DFT results

Q: What does r2SCAN give for Ir₂Al₈Ge(010) [C2/m] (film thickness 14.2 Å)?
A: The mean distance to the nearest neighbour is 2.507 Å, the distance between the film's outermost nuclei is 11.94 Å and the shortest distance between two atoms is 2.422 Å.

Q: What does BLYP give for CaCuIn₂ [Cmcm]?
A: The density of states within about 0.2 eV of the Fermi level is 0.347 states/eV per atom.

Task: estimate the LDA (VWN) result for HfPd3 [Pm-3m] (remark: doubtful).
Answer: density of states within about 0.4 eV of the Fermi level 0.645 states/eV per atom

Q: What does PBEsol give for the (101) surface of MgZrN2 [I41/amd] (16.0 Å film)?
A: The electron affinity is 3.26 eV.